Simulation summary

| Formula | System | Theory | Mean separation of the defect's nitrogen atom from 3 neighbouring tungsten atoms [angstrom] |
|---|---|---|---|
| 2H-WSe$_{2}$ | complex formed by a missing Se atom and N on the Se site, 2H polytype, at the measured lattice, charge 0, C1 but nearly C3v symmetry | DFT-PBEsol | 1.948 |